Computed values

crystal, system, method, remark, binding energy E_b of the carbon 1s level with respect to the vacuum level of the surface without adsorbates (calibrated to one measured line) [eV]
(101) surface of α-cristobalite SiO₂ with a single-silanol density of 4.9 nm⁻², "C atom (in C2H6AlO; bonded to 2 H, C and Al) of the adsorbed product of the step O-AlEt2* + H2O → O-AlEt(OH)* + C2H6 (earlier: AlEt3 monomer binds at O-H and loses Et as C2H6), coverage 0.61 per nm²", HSE06 ΔSCF on r²SCAN+rVV10 geometries, "its lab check passed, but had no case like this; the product may have lower forms", 289.13